Calculated properties

monoclinic SOF2(021) surface (P21/c, #14) was studied in r2SCAN+rVV10, where its surface energy equals 0.16 J/m².

Within r2SCAN, cubic BiLiS2 (Fd-3m, #227) is found to have a density of 5.38 g/cm³, an energy above competing phases of -4 meV/atom and a cohesive energy of 3.29 eV/atom.

tetragonal AlGaHgGeAs4(110) surface (P-421m, #113) was studied in r2SCAN, where its surface energy equals 0.63 J/m².

Within r2SCAN, SrOs4B4 (P42/n) is found to have a formation energy of -0.28 eV per atom.